Simulation summary

| compound | space group | theory | elastic constant (C44) [GPa] | elastic constant (C55) [GPa] | elastic constant (C66) [GPa] | elastic constant (C14) [GPa] | elastic constant (C15) [GPa] | elastic constant (C16) [GPa] |
|---|---|---|---|---|---|---|---|---|
| C$_4$H$_6$N$_2$O$_6$ | P-1 | r2SCAN+rVV10 | 21.2 | 12.2 | 9.5 | -1.4 | -1.7 | -7.0 |